| formula | symmetry | system | functional | net μ_spin per cell [Bohr magnetons] | largest on-site spin moment [Bohr magnetons] |
|---|---|---|---|---|---|
| CaGeO3 | R-3 | neutral Ge vacancy, 40-atom cell | BLYP | 4 | 0.618 |